tetragonal AlCoRhHf (P4mm, No. 99) was studied in MACE-MPA-0 (machine-learned potential) (remark: without LO-TO splitting), where its highest-frequency Γ mode without LO–TO splitting equals 300 cm⁻¹.